Calculated properties

Within DFT-r2SCAN, Sr2La3C10 (space group I4/mmm) is found to have a contrast of the reflectance between polarisations at 633 nm of 7 points, a mean ε2 of the transitions between bands from 800 to 2500 nm of 12.0, a mean absorption of a small sphere in water from 700 to 1350 nm of 39.1 μm² per μm³ and a mean absorption of a small sphere in water from 400 to 700 nm of 19.0 μm² per μm³. Within DFT-r2SCAN, hexagonal BaCo₂Al₉ (21-30) (space group #191) (nonmagnetic calculation) is found to have a surface energy of 1.50 J/m2. Within DFT-r2SCAN, tetragonal MnIr₈ (space group #139) is found to have a bulk modulus of 331 GPa. monoclinic MnFeP₄ (space group #10) was studied in DFT-r2SCAN, where its formation energy equals -0.40 eV/atom. cubic HfTaCo₄ (space group #216) was studied in r²SCAN, quasi-harmonic to first order, where its mean linear thermal expansion at 300 K by r2SCAN equals 8.2 10⁻⁶/K, its mean linear thermal expansion from 300 to 1000 K by r2SCAN equals 8.5 10⁻⁶/K, its mean Grüneisen parameter at 300 K by r2SCAN equals 1.63 and its thermal pressure coefficient at 300 K by r2SCAN equals 4.89 MPa/K. ThSn2O6 (space group C2/m) was studied in DFT-HSE06, where its magnetic moment equals 0.00 μB/atom. Within DFT-HSE06, ZnPbP8 (space group P21/m) is found to have a calculated least direct gap of 0.59 eV. tetragonal Mn₃Si (space group #139) was studied in DFT-r2SCAN, where its density equals 6.66 g/cm³, its energy above competing phases equals -31 meV/atom, its cohesive energy equals 3.87 eV/atom and its states at Fermi level equals 0.40 per eV per atom. As measured, Mn3Si (β) has a density of 6.6 g/cm³ (high-temperature form). zincblende BSb was studied in HSEsol (remark: without LO-TO splitting), where its highest zone-center phonon equals 626 cm-1. Within DD-r²SCANH with spin-orbit coupling, rhombohedral PbSeO₃ (space group #160) is found to have a calculated band gap of 3.87 eV. Experiment gives PbSeO3 (P21/m) a band gap of 3.17 eV. Within DFT-r2SCAN, monoclinic TiMoC₂ (1 2 1) (space group #14) is found to have a work function of 3.90 eV. Within r²SCAN+rVV10, the (210) surface of VRhGe (space group F-43m) is found to have a work function of 4.37 eV.